DFT results

MoO₂ adsorbed on the Mo(321) surface was studied in detailed balance with unit sticking on RPBE//rev-vdW-DF2 (remark: the same calculation in rev-vdW-DF2 missed its lab check on binding energies), where its log10 of the rate constant for desorption in s⁻¹ at 200 °C equals -46.4, its log10 of the rate constant for desorption in s⁻¹ at 300 °C equals -35.1 and its log10 of the rate constant for desorption in s⁻¹ at 400 °C equals -27.1.
Within detailed balance with unit sticking on optB88-vdW//rev-vdW-DF2, SiCl2 adsorbed on Rh(211) (remark: the same calculation in rev-vdW-DF2 missed its lab check on binding energies; some starts fell apart, so it may be short-lived) is found to have a log10 of the rate constant for desorption in s⁻¹ at 200 °C of -21.7, a log10 of the rate constant for desorption in s⁻¹ at 300 °C of -15.0 and a log10 of the rate constant for desorption in s⁻¹ at 400 °C of -10.3.